Calculated properties

crystal	space group	case	functional	computed band gap (+) or band overlap (−) with spin–orbit coupling [eV]
scandium(III) chloride (ScCl3)	R-3	temperature: 600, doping: 21	r²SCAN's bands with HSE06's correction to the gap (with spin-orbit coupling)	5.14